Calculated properties

[DFT-r2SCAN] TaMo3C4 [Pm-3m, No. 221], constrained to the TaTi3C4 lattice: bulk elastic modulus = 366 GPa